compound, case, theory, remark, cant angle of the chains from the surface normal [deg]
adsorbate-free Ta(110) surface, "ordered monolayer of the thiol C11H22S (R-SH → RS* + ½ H2, R = undec-10-enyl), 4.35 molecules per nm², 1 per cell", rev-vdW-DF2, this kind of calculation missed its lab check; such tilts were far too large, 36